Calculated properties

Y:HfO2 in the antipolar Pbca phase, 6.25 cation% Y, with compensating V_O on 1.56% of O sites, epitaxially strained to the (001) plane of the polar phase at 0% biaxial strain, in its own lowest-energy orientation, single Hf30Y2O63 SQS by r2SCAN+rVV10 => ECN(Y) 6.9, average length of bonds to Y 2.286 Å, ECN(Hf) 6.7, average length of bonds to Hf 2.129 Å, ECN(O) 3.4, average length of bonds to O 2.134 Å
(Y, V)-codoped t-HfO2 (P42/nmc) with dopants on 9.38% and 9.38% of cation sites, respectively, stress-free, Hf26Y3V3O64 SQS supercell, one configuration by r2SCAN+rVV10 (remark: the tetragonal cell is distorted, and is tetragonal only on average) => ECN(Y) 7.5, average length of bonds to Y 2.303 Å, ECN(Hf) 6.4, average length of bonds to Hf 2.124 Å, ECN(V) 4.0, average length of bonds to V 1.756 Å